According to r2SCAN, Si (P6_3/mmc) (hexagonal-diamond structure, in tension along [2-1-10], other stresses relaxed) has a transverse strain (along [0001], at 1% tensile strain) of -0.1 %, a transverse strain (along [0001], at 2.5% tensile strain) of -0.3 %, a transverse strain (along [0001], at 5% tensile strain) of -0.6 %, a transverse strain (along [0001], at 7.5% tensile strain) of -0.8 %, a transverse strain (along [0001], at 10% tensile strain) of -1.2 % and a transverse strain (along [0001], at 12.5% tensile strain) of -1.6 %.

According to HSE06 ΔSCF on r2SCAN+rVV10 geometries, a C atom (bonded to 2 H and 2 C; one of 2 alike) of intact adsorbed BuOH on amorphous HfO2 with 6.7 OH per nm² (coverage 0.84 per nm²) (remark: not checked against measurements; one small patch, and a learned potential made the glass) has a core-level C 1s binding-energy shift (relative to C bonded to 2 H and 2 C in gaseous BuOH, a mean over 2 such atoms) of -0.80 eV.

According to HSE06, a Pd substitutional on W (Pd_{W}) in WO3 (P2_1/c) has a distance from the Pd atom to its nearest neighbour, O (charge +1) of 1.88 Å, a displacement of the Pd atom from the lattice site (charge +1) of 0.44 Å, a distance from the Pd atom to its nearest neighbour, O (charge -2) of 1.92 Å, a displacement of the Pd atom from the lattice site (charge -2) of 0.18 Å, a distance from the Pd atom to its nearest neighbour, O (charge -3) of 1.94 Å and a displacement of the Pd atom from the lattice site (charge -3) of 0.21 Å.

At the PBE0-D3(BJ)/SMD//B3LYP-D4 level, the aqueous oxidation of the Ge-Ge bond of Ge(GeH3)3-GeH3 (a cluster model of germanium) by H2O2 with HCl (3 further explicit waters, etchant at 1 mol/L, its parts already together, one-step oxidation) (remark: this method missed its lab check) shows a Gibbs energy of the reactant complex relative to the separated reactants (25 °C) of 21.8 kJ/mol, a Gibbs energy of the transition state relative to the separated reactants (2 Ge-O bonds form, Ge-Ge breaks and O-O breaks, 25 °C) of 128.6 kJ/mol and a Gibbs energy of the product complex relative to the separated reactants (25 °C) of -314.8 kJ/mol.